At the G0W0@ωB97X-D3(BJ)//ωB97X-D3(BJ) level, gaseous GaMe(OMe)2 (name: dimethoxo(methyl)gallium) (remark: not checked against measurements) shows a binding energy of occupied level 14 (counted from the highest, with levels of like energy grouped) of 26.2 eV and a binding energy of occupied level 15 (counted from the highest, with levels of like energy grouped) of 30.3 eV.